{"formula": "Co at the Σ7 (111) twist grain boundary in fcc Cu", "case": "substituting for Cu, 2.58 solute atoms per nm²", "xc": "r²SCAN + Landauer transport", "remark": "this method missed its lab check on pure metals' clean boundaries; the solute hardly binds there; the solute's site lies off the boundary plane; the solute changed the boundary's structure; the functionals differ widely on the added resistance; what a magnetic solute adds depends strongly on the functional; may not be converged", "specific resistance of one spin channel alone (spin up) [fΩ m²]": 0.219, "specific resistance of one spin channel alone (spin down) [fΩ m²]": 0.414}
{"formula": "Co at the (101̄3)[12̄10] symmetric tilt boundary in hexagonal close-packed Ru", "case": "occupying Ru lattice sites, 2.25 solutes per nm²", "xc": "LDA + Landauer transport", "remark": "the same calculation in r2SCAN missed its lab check on pure metals' clean boundaries; the functionals differ widely on the added resistance; what a magnetic solute adds depends strongly on the functional; the functionals differ on the solute's moment; may not be converged; its magnetic state is unsure", "specific resistance of one spin channel alone (spin up) [fΩ m²]": 0.662, "specific resistance of one spin channel alone (spin down) [fΩ m²]": 0.662}